Simulation summary

C-type Sc2O3, arsenic interstitial defect, Δμi = 0 for all elements, relative to the elemental phases by HSE06 (remark: a lower state may be missing; not checked against measurements) -> formation energy with Fermi level in mid gap 5.14 eV, most stable charge with Fermi level in mid gap 1 e, formation energy with Fermi level at valence band top (charge +3) -3.40 eV, formation energy with Fermi level at valence band top (charge +1) 2.28 eV
gas-phase dissociative electron attachment e⁻ + AlH2(OiPr) → AlH(OiPr)⁻ + H by ωB97M-V//ωB97X-D3(BJ) (remark: not checked against measurements) -> thermochemical threshold energy at 0 K 2.40 eV
Ti–Cd pair (neutral atoms, isolated), lowest-energy state found, with respect to the isolated atoms by scalar-relativistic ωB97M-V (remark: not checked against measurements) -> interaction energy (0.3 Å apart) 7057.4 eV, interaction energy (0.35 Å apart) 4748.3 eV, interaction energy (0.4 Å apart) 3325.1 eV, interaction energy (0.45 Å apart) 2400.7 eV, interaction energy (0.5 Å apart) 1782.1 eV, interaction energy (0.6 Å apart) 1013.9 eV
hydroxylated α-Al2O3(0001) surface with 15.3 bridging OH groups per nm², band of the O-H stretch of hydrogen-bonded OH bonded to two Al (the 3rd highest in wavenumber of 3 such; one mode per cell) at the reacting site after the step O-H* + SiMe3Cl → O-SiMe3* + HCl, A_cell = 1.4 nm² by HSE06-D3(BJ) (remark: such values missed their lab check in r2SCAN+rVV10; the product may have lower forms) -> harmonic wavenumber 3795 cm-1
TiAl3 in #139, nitrogen interstitial migration by RPBE on rescaled r²SCAN geometries (remark: not checked against measurements) -> migration barrier for diffusion within the (001) plane (without zero-point energy) 1.28 eV, migration barrier for diffusion within the (001) plane (with zero-point energy from r2SCAN) 1.27 eV
the reaction PH3* → PH2* + H* on Ir(111) by rev-vdW-DF2 (remark: the saddle is mainly another motion than the bond's breaking) -> P-H distance in the transition state (breaking bond) 1.47 Å, magnitude of the transition state's imaginary frequency (rigid slab) 175 cm-1, net Bader charge on the adsorbate in the transition state 0.31 e, zero-point correction to the forward barrier -0.05 eV
gaseous ZrCl2Br2, name: dibromodichlorozirconium by r²SCAN-D4//ωB97X-D3(BJ) -> vertical ionization energy 10.51 eV
fluorine-terminated silicon (111) with one Si-F bond per top-layer atom, etch step (*Si)SiF3 + H2O(g) → *SiH + SiF3(OH)(g) (H2O breaking the last Si-Si back bond; once the site has reacted with 2 F2), 1.15 nm² slab model by RPBE//r²SCAN+rVV10 (remark: not checked against measurements; an adsorbed atom starts beneath the surface) -> adsorption energy before reaction (negative if bound) 0.15 eV